Simulation summary

hydrogenated amorphous silicon carbonitride (a-SiCN:H, 39 at.% H, Si36N22C28H54 cell), one Ne atom, migration bottleneck in a single cell, within a ring of 12 Si, 5 C and 7 N, nearest atom of the unperturbed glass 1.75 Å from the center, Ne–H the shortest contact at 2.01 Å by PBE0-D3(BJ) on r2SCAN+rVV10 geometries (remark: not checked against measurements; the glass is a bond-switching model) => permeation barrier (highest point on the lowest-barrier path through the glass, relative to the free gas) 0.72 eV, diffusion barrier (highest point on the lowest-barrier path through the glass, relative to the lowest-energy site) 0.81 eV
Si32C16O48H32 model of organosilicate glass (SiCOH) in which one bridge in four is CH2, one H2O molecule by r2SCAN on r2SCAN+rVV10 geometries (remark: not checked against measurements; the glass is a bond-switching model) => 5-cell median of the bottleneck energy on the easiest permeation path through the glass, relative to the permeant in vacuum 0.19 eV, energy barrier for diffusion along the easiest path through the glass (highest point minus lowest-energy site, median of 5 supercells) 0.54 eV